{"compound": "Tl5Th3", "space_group": "Cmcm", "method": "DFT (r2SCAN)", "6p orbital population per Tl atom (occupied states)": 1.9, "occupied Tl 6p band center relative to the Fermi level [eV]": -2.36}
{"compound": "CsPb(BF4)3", "space_group": "Cm", "method": "DFT (r2SCAN)", "2p orbital population per B atom (occupied states)": 0.8, "mean energy of the filled boron 2p states measured from the valence band edge [eV]": -4.40, "2p orbital population per F atom (occupied states)": 5.5, "mean energy of the filled fluorine 2p states measured from the valence band edge [eV]": -2.18}
{"compound": "Zn5Au4La2", "space_group": "Fmmm", "method": "DFT (r2SCAN)", "3d orbital population per Zn atom (occupied states)": 10, "occupied Zn 3d band center relative to the Fermi level [eV]": -7.56}
{"compound": "ZrN", "space_group": "P63/mmc", "method": "DFT (r2SCAN)", "4d orbital population per Zr atom (occupied states)": 2.4, "occupied Zr 4d band center relative to the Fermi level [eV]": -3.86, "2p orbital population per N atom (occupied states)": 4.1, "occupied N 2p band center relative to the Fermi level [eV]": -4.79}
{"compound": "Y6Ge2AsS3", "space_group": "C2/m", "method": "DFT (r2SCAN)", "4d orbital population per Y atom (occupied states)": 2.0, "4s orbital population per Ge atom (occupied states)": 1.3, "occupied Ge 4s band center relative to the Fermi level [eV]": -8.22, "4p orbital population per Ge atom (occupied states)": 3.2, "occupied Ge 4p band center relative to the Fermi level [eV]": -1.73, "4s orbital population per As atom (occupied states)": 1.5}
{"compound": "La2Rh4Ga3Ge", "space_group": "P-4m2", "method": "DFT (r2SCAN)", "4s orbital population per Ga atom (occupied states)": 1.1, "occupied Ga 4s band center relative to the Fermi level [eV]": -6.81, "4p orbital population per Ga atom (occupied states)": 2.0, "occupied Ga 4p band center relative to the Fermi level [eV]": -2.84, "4s orbital population per Ge atom (occupied states)": 1.3, "occupied Ge 4s band center relative to the Fermi level [eV]": -8.99}
{"compound": "Ca3Mn(SO4)2(OH)6·3H2O", "space_group": "P63/mmc", "method": "r2SCAN+U", "2p orbital population per O atom (occupied states)": 5.0, "mean energy of the filled oxygen 2p states measured from the valence band edge [eV]": -2.75}
{"compound": "W5Zn4CuBa10O30", "space_group": "P-1", "method": "r2SCAN+U", "5p orbital population per Ba atom (occupied states)": 5.9, "mean energy of the filled barium 5p states measured from the valence band edge [eV]": -10.42, "3d orbital population per Cu atom (occupied states)": 9.2, "mean energy of the filled copper 3d states measured from the valence band edge [eV]": -3.46, "3d orbital population per Zn atom (occupied states)": 9.9, "mean energy of the filled zinc 3d states measured from the valence band edge [eV]": -4.41}
{"compound": "KH7C3O3", "space_group": "C2/m", "method": "r2SCAN+rVV10", "3p orbital population per K atom (occupied states)": 6.0, "mean energy of the filled potassium 3p states measured from the valence band edge [eV]": -11.87, "1s orbital population per H atom (occupied states)": 0.6, "mean energy of the filled hydrogen 1s states measured from the valence band edge [eV]": -5.43, "2p orbital population per C atom (occupied states)": 2.6, "mean energy of the filled carbon 2p states measured from the valence band edge [eV]": -5.54}
{"compound": "NiAsF", "space_group": "P21", "method": "DFT (r2SCAN)", "3d orbital population per Ni atom (occupied states)": 8.5, "mean energy of the filled nickel 3d states measured from the valence band edge [eV]": -2.13, "4s orbital population per As atom (occupied states)": 1.7, "mean energy of the filled arsenic 4s states measured from the valence band edge [eV]": -10.94, "4p orbital population per As atom (occupied states)": 3.3, "mean energy of the filled arsenic 4p states measured from the valence band edge [eV]": -3.36}
{"compound": "Pt3Ir3Zr10", "space_group": "P-62m", "method": "DFT (r2SCAN)", "4d orbital population per Zr atom (occupied states)": 3.0, "occupied Zr 4d band center relative to the Fermi level [eV]": -2.25, "5d orbital population per Ir atom (occupied states)": 7.9, "occupied Ir 5d band center relative to the Fermi level [eV]": -3.17, "5d orbital population per Pt atom (occupied states)": 8.8, "occupied Pt 5d band center relative to the Fermi level [eV]": -4.21}
{"compound": "Al2La2GeS8", "space_group": "Cmc21", "method": "DFT (r2SCAN)", "5d orbital population per La atom (occupied states)": 1.6, "4f orbital population per La atom (occupied states)": 0.2, "mean energy of the filled lanthanum 4f states measured from the valence band edge [eV]": -1.47, "3p orbital population per Al atom (occupied states)": 1.6, "4s orbital population per Ge atom (occupied states)": 1.2, "mean energy of the filled germanium 4s states measured from the valence band edge [eV]": -9.85}
{"compound": "GaNbHf2", "space_group": "P4/mmm", "method": "DFT (r2SCAN)", "5d orbital population per Hf atom (occupied states)": 3.0, "occupied Hf 5d band center relative to the Fermi level [eV]": -1.60, "4d orbital population per Nb atom (occupied states)": 4.4, "occupied Nb 4d band center relative to the Fermi level [eV]": -1.30, "4s orbital population per Ga atom (occupied states)": 1.1, "occupied Ga 4s band center relative to the Fermi level [eV]": -6.67}
{"compound": "Ti4Rh5Ga", "space_group": "P4/mmm", "method": "DFT (r2SCAN)", "3d orbital population per Ti atom (occupied states)": 2.7, "occupied Ti 3d band center relative to the Fermi level [eV]": -2.92, "4d orbital population per Rh atom (occupied states)": 8.3, "occupied Rh 4d band center relative to the Fermi level [eV]": -3.54, "4s orbital population per Ga atom (occupied states)": 1.1, "occupied Ga 4s band center relative to the Fermi level [eV]": -7.88}
{"compound": "Mo3V13", "space_group": "Amm2", "method": "DFT (r2SCAN)", "3d orbital population per V atom (occupied states)": 3.9, "occupied V 3d band center relative to the Fermi level [eV]": -1.48, "4d orbital population per Mo atom (occupied states)": 5.5, "occupied Mo 4d band center relative to the Fermi level [eV]": -2.19}
{"compound": "IrGdGe2", "space_group": "Immm", "method": "DFT (r2SCAN)", "4s orbital population per Ge atom (occupied states)": 1.4, "occupied Ge 4s band center relative to the Fermi level [eV]": -8.97, "4p orbital population per Ge atom (occupied states)": 2.7, "occupied Ge 4p band center relative to the Fermi level [eV]": -3.39}